Calculated properties

Compound; Case; Method; Remark; Bare-surface work function Φ0 [eV]
clean TiC(100); ordered monolayer of the carboxylic acid C13H26O2 (R-COOH → RCOO* + ½ H2, R = dodecyl), 4.29 molecules per nm², 2 per cell; optB88-vdW on rev-vdW-DF2 geometries; "not checked against measurements; noisy by about 0.05 eV"; 4.70